First-principles data

| Formula | Symmetry | System | Method | Work function [eV] |
|---|---|---|---|---|
| Hf2TiMoC4 (hafnium titanium molybdenum carbide) | C2/m | (010) face, 7.9 Å film | DFT-PBE | 3.56 |
| PtNiGe2 | Pmn21 | (100) surface, 5.4 Å film | DFT-PBEsol | 4.68 |
| intermetallic RuPt4 | I4/mmm | (110) face, 7.8 Å film | DFT-PBEsol | 5.61 |
| MoSeTe | - | nanosheet | DFT-r2SCAN | 4.86 |